In2Al8P5SbAs4 (Cm) / r2SCAN / density: 3.663 g/cm³ / mean distance to the nearest neighbour: 2.423 Å / lattice constant a: 20.97 Å / lattice constant b: 4.031 Å / lattice constant c: 11.38 Å / β of the conventional cell: 105.6 °
YSc2AlN4 (#25) / r2SCAN / density: 4.667 g/cm³ / mean distance to the nearest neighbour: 2.207 Å / lattice constant a: 3.186 Å / lattice constant b: 4.575 Å / lattice constant c: 6.391 Å / mean distance from Sc to its 6 nearest neighbours: 2.271 Å
Al3GaSbAs3 (#160) / r2SCAN / density: 4.229 g/cm³ / mean distance to the nearest neighbour: 2.495 Å / lattice constant a: 8.207 Å / lattice constant c: 10.04 Å / mean distance from Al to its 4 nearest neighbours: 2.512 Å / mean distance from Ga to its 4 nearest neighbours: 2.517 Å
Pb3ZrHfSnO9 (#8) / PBEsol / density: 9.013 g/cm³ / mean distance to the nearest neighbour: 2.109 Å / lattice constant a: 10.22 Å / lattice constant b: 5.822 Å / lattice constant c: 7.147 Å / β of the conventional cell: 90.61 °
SbAsTa2O8 (#1) / PBEsol / density: 7.302 g/cm³ / mean distance to the nearest neighbour: 1.912 Å / lattice constant a: 5.166 Å / lattice constant b: 5.531 Å / lattice constant c: 5.532 Å / mean distance from As to its 3 nearest neighbours: 1.850 Å
CdZn3S2O2 (#38) / PBEsol / density: 4.934 g/cm³ / mean distance to the nearest neighbour: 2.080 Å / lattice constant a: 3.618 Å / lattice constant b: 9.110 Å / lattice constant c: 8.264 Å / mean distance from O to its 4 nearest neighbours: 2.043 Å
Pd3Au2Ag (#38) / PBEsol / density: 14.48 g/cm³ / mean distance to the nearest neighbour: 2.786 Å / lattice constant a: 4.640 Å / lattice constant b: 2.786 Å / lattice constant c: 14.57 Å / mean distance from Pd to its 12 nearest neighbours: 2.810 Å
ScGaAl2O6 (R3) / LDA / density: 4.702 g/cm³ / mean distance to the nearest neighbour: 1.887 Å / lattice constant a: 4.918 Å / lattice constant c: 13.38 Å / mean distance from Ga to its 6 nearest neighbours: 2.009 Å / mean distance from Sc to its 6 nearest neighbours: 2.091 Å
MgCd2Zn3O6 (#146) / PBEsol / density: 5.718 g/cm³ / mean distance to the nearest neighbour: 1.996 Å / lattice constant a: 5.797 Å / lattice constant c: 16.20 Å / mean distance from Mg to its 4 nearest neighbours: 1.956 Å / mean distance from Cd to its 4 nearest neighbours: 2.163 Å
L12 Ni3Pt (Pm-3m) / PBEsol / density: 13.20 g/cm³ / mean distance to the nearest neighbour: 2.546 Å / lattice constant a: 3.601 Å / mean distance from Pt to its 12 nearest neighbours: 2.546 Å / mean distance from Ni to its 12 nearest neighbours: 2.546 Å; vs measured: a = 3.67 Å (cP4)
Cd3HgS4 (#8) / PBEsol / density: 5.531 g/cm³ / mean distance to the nearest neighbour: 2.528 Å / lattice constant a: 15.27 Å / lattice constant b: 4.142 Å / lattice constant c: 7.162 Å / β of the conventional cell: 118.0 °
Sr3MgSe4 (#221) / PBEsol / density: 4.484 g/cm³ / mean distance to the nearest neighbour: 3.033 Å / lattice constant a: 6.067 Å / mean distance from Mg to its 6 nearest neighbours: 3.033 Å / mean distance from Sr to its 6 nearest neighbours: 3.033 Å
Fe3Ni5 (#38) / PBEsol / density: 8.971 g/cm³ / mean distance to the nearest neighbour: 2.443 Å / lattice constant a: 4.033 Å / lattice constant b: 4.923 Å / lattice constant c: 8.595 Å / mean distance from Ni to its 12 nearest neighbours: 2.470 Å
CaMgNi4O8 (#82) / r2SCAN / density: 4.779 g/cm³ / mean distance to the nearest neighbour: 1.894 Å / lattice constant a: 6.023 Å / lattice constant c: 8.183 Å / mean distance from Mg to its 4 nearest neighbours: 2.007 Å / mean distance from Ca to its 4 nearest neighbours: 2.135 Å
Ti2FeCoO6 (R3) / PBE / density: 4.875 g/cm³ / mean distance to the nearest neighbour: 1.922 Å / lattice constant a: 5.059 Å / lattice constant c: 14.13 Å / mean distance from Fe to its 6 nearest neighbours: 2.097 Å / mean distance from Co to its 6 nearest neighbours: 2.111 Å
InGaN2 (#123) / PBEsol / density: 7.883 g/cm³ / mean distance to the nearest neighbour: 2.234 Å / mean distance from Ga to its 6 nearest neighbours: 2.237 Å / mean distance from In to its 6 nearest neighbours: 2.237 Å
chalcopyrite ZnGeP2 (I-42d) / PBEsol / density: 4.212 g/cm³ / mean distance to the nearest neighbour: 2.336 Å / lattice constant a: 5.426 Å / lattice constant c: 10.71 Å / mean distance from Ge to its 4 nearest neighbours: 2.333 Å; vs measured: density 4.17 g/cm³ (chalcopyrite), a = 5.46, c = 10.76 Å (chalcopyrite)
NbW3S4Te4 (#6) / PBE+D3(BJ) / density: 8.410 g/cm³ / mean distance to the nearest neighbour: 2.529 Å / lattice constant a: 5.822 Å / lattice constant b: 3.301 Å / lattice constant c: 13.18 Å / β of the conventional cell: 90.00 °
Ta3CN2 (#155) / r2SCAN / density: 14.70 g/cm³ / mean distance to the nearest neighbour: 2.235 Å / lattice constant a: 5.147 Å / lattice constant c: 8.613 Å / mean distance from N to its 6 nearest neighbours: 2.237 Å / mean distance from C to its 6 nearest neighbours: 2.236 Å
Nb4S3Se4Te (#8) / r²SCAN+D3(BJ) / density: 5.750 g/cm³ / mean distance to the nearest neighbour: 2.531 Å / lattice constant a: 26.35 Å / lattice constant b: 3.440 Å / lattice constant c: 5.955 Å / β of the conventional cell: 102.7 °
Nb6CdIn (Pm-3) / PBEsol / density: 9.024 g/cm³ / mean distance to the nearest neighbour: 2.693 Å / lattice constant a: 5.246 Å / mean distance from In to its 12 nearest neighbours: 2.935 Å / mean distance from Cd to its 12 nearest neighbours: 2.930 Å
Cd6S3Te2Se (#157) / PBE / density: 5.123 g/cm³ / mean distance to the nearest neighbour: 2.629 Å / lattice constant a: 7.590 Å / lattice constant c: 7.178 Å / mean distance from Se to its 4 nearest neighbours: 2.660 Å / mean distance from Te to its 4 nearest neighbours: 2.818 Å
Co2AlFe (#123) / PBE / density: 7.195 g/cm³ / mean distance to the nearest neighbour: 2.469 Å / mean distance from Fe to its 8 nearest neighbours: 2.469 Å / mean distance from Al to its 8 nearest neighbours: 2.469 Å
Al3GaP2As2 (Pm) / PBEsol / density: 3.487 g/cm³ / mean distance to the nearest neighbour: 2.387 Å / lattice constant a: 6.457 Å / lattice constant b: 3.929 Å / lattice constant c: 6.803 Å / β of the conventional cell: 90.04 °
Fe3W (#225) / PBEsol / density: 12.20 g/cm³ / mean distance to the nearest neighbour: 2.495 Å / lattice constant a: 5.762 Å / mean distance from W to its 8 nearest neighbours: 2.495 Å / mean distance from Fe to its 8 nearest neighbours: 2.495 Å
Ca2Be4AsP3 (#8) / PBE / density: 2.868 g/cm³ / mean distance to the nearest neighbour: 2.368 Å / lattice constant a: 14.84 Å / lattice constant b: 3.776 Å / lattice constant c: 6.540 Å / β of the conventional cell: 116.1 °
MnW3Co2Ni2 (#42) / LDA / density: 14.63 g/cm³ / mean distance to the nearest neighbour: 2.471 Å / lattice constant a: 5.121 Å / lattice constant b: 7.308 Å / lattice constant c: 10.21 Å / mean distance from Mn to its 12 nearest neighbours: 2.535 Å
Sn2SiGe (#44) / PBE / density: 4.867 g/cm³ / mean distance to the nearest neighbour: 2.540 Å / lattice constant a: 4.334 Å / lattice constant b: 14.20 Å / lattice constant c: 7.497 Å / mean distance from Ge to its 4 nearest neighbours: 2.608 Å
AlGa3O6 (#146) / PBEsol / density: 5.861 g/cm³ / mean distance to the nearest neighbour: 1.907 Å / lattice constant a: 4.944 Å / lattice constant c: 13.34 Å / mean distance from Al to its 6 nearest neighbours: 1.925 Å / mean distance from Ga to its 6 nearest neighbours: 2.003 Å
PbCdHgSeTe2 (#8) / r2SCAN / density: 6.996 g/cm³ / mean distance to the nearest neighbour: 2.774 Å / lattice constant a: 16.89 Å / lattice constant b: 4.521 Å / lattice constant c: 11.05 Å / β of the conventional cell: 106.1 °
Pb4Te3S (#221) / PBEsol / density: 8.178 g/cm³ / mean distance to the nearest neighbour: 3.160 Å / lattice constant a: 6.321 Å / mean distance from S to its 6 nearest neighbours: 3.160 Å / mean distance from Te to its 6 nearest neighbours: 3.160 Å
LaScBi2Al4O12 (#111) / PBEsol / density: 7.190 g/cm³ / mean distance to the nearest neighbour: 1.983 Å / lattice constant a: 5.255 Å / lattice constant c: 7.542 Å / mean distance from La to its 12 nearest neighbours: 2.668 Å / mean distance from Sc to its 12 nearest neighbours: 2.601 Å